Calculated properties

Q: What does r2SCAN+SOC give for the yttrium zirconium nitride Y4ZrN5 (space group I4/m)?
A: The mean density of states in a window of roughly ±0.2 eV centred on E_F is 0.143 states/eV per atom.

Q: What does r2SCAN give for the strontium iridium platinum oxide Sr2IrPtO6 (space group P-3m1)?
A: The V/N is 14.1 Å³ per atom.

Task: estimate the PBEsol result for Hg3ZnSe2Te2 (space group Pmm2).
Answer: V/N 29.8 Å³ per atom

Task: estimate the PBEsol result for CaMnTeSO8 (space group P3m1) (remark: doubtful).
Answer: hole effective mass (harmonic mean over directions) 2.795 m₀